We ran MACE-MPA-0 (machine-learned potential) on Zr6SnBi2 [P-62m] and found that its E$_{f}$ is -0.38 eV/atom.
We ran vdW-DF-cx on a neutral Au-on-Bi antisite defect (Au$_\text{Bi}$) in YAuBi$_{2}$ [P4/mmm] (32-atom cell) and found that its density of states within about 0.4 eV of the Fermi energy is 0.451 states/eV per atom.
When Sn at the Sb position (Sn$_\text{Sb}$) (site 4 of 4) in HgGa$_{4}$Sb$_{4}$Se [Cm] (1 in 12) is calculated with HSE, the substitution energy is 1.03 eV.
We ran r²SCAN on Hg at the Ga position (Hg$_\text{Ga}$) in Ga$_{4}$SnSb$_{2}$Te [I$\bar{4}$2m] (1 in 16) and found that its lattice parameter a is 6.166 Å, its length of lattice vector c is 12.48 Å, its average nearest-neighbor distance at the 4-coordinate dopant site is 2.794 Å and its change in cell volume per atom is 0.857 %.
When Cd at the Zn position (Cd$_\text{Zn}$) in defect chalcopyrite zinc selenogallate [I$\bar{4}$] (1 in 5) is calculated with HSE, the lattice parameter a is 5.636 Å, the length of lattice vector c is 10.96 Å, the average nearest-neighbor distance at the 4-coordinate dopant site is 2.641 Å and the change in cell volume per atom is 1.478 %.
We ran r2SCAN+rVV10 on Rh at the vanadium position (Rh$_\text{V}$) in L12 VPd$_{3}$ (1 in 8) and found that its density of states within about 0.4 eV of the Fermi energy is 0.962 states/eV per atom, its spin polarization around the Fermi energy is 34.80 % and its highest spin moment of any atom is 1.827 Bohr magnetons.
When the (100) surface of CsLiCdTe$_{2}$ [I$\bar{4}$m2] (6.9 Å film) is calculated with N12-SX, the calculated E$_{g}$^dir is 2.103 eV.
When Zn at the Pd position (Zn$_\text{Pd}$) (next to 2 Cu, 2 In and 8 Pd) in Pd$_{6}$CuIn [P4/mmm] (1 in 24) is calculated with HISS, the density of states within about 0.4 eV of the Fermi energy is 0.427 states/eV per atom.